Simulation summary

When Mo2Rh5W (Amm2) is calculated with r2SCAN+SOC, the calculated band gap is 0.0 eV. When Ag3BCa (P-6m2) (on the lattice of CaPt3B) is calculated with WC+SOC, the density of states within about 0.2 eV of the Fermi level is 0.410 states/eV per atom. We ran TM on RuSi2Ti2 (Immm) (+1.6% biaxial strain in the (001) plane, other dimensions held) and found that its density of states within about 0.2 eV of the Fermi level is 0.704 states/eV per atom, its energy relative to the unstrained cell is 10.90 meV/atom and its mean in-plane stress, positive in tension is 7.678 GPa. When CuHg4 (I4/mmm) is calculated with r2SCAN+SOC, the density of states within about 0.2 eV of the Fermi level is 0.343 states/eV per atom. We ran HSE on ZrMoN (P4/nmm) (at 16 GPa) and found that its density of states within about 0.2 eV of the Fermi level is 0.301 states/eV per atom. We ran GGA-PBEsol on Ag2BaSrZn2 (P-3m1) (remark: doubtful) and found that its density of states within about 0.2 eV of the Fermi level is 0.629 states/eV per atom. We ran r²SCAN on Cu2GaGeLa (I4mm) and found that its volume is 18 Å³/atom. When F2LuO6ScSe2 (Pm) is calculated with DFT-LDA (remark: doubtful: it includes the strain energy of another functional's geometry), the formation energy is -2.6 eV/atom.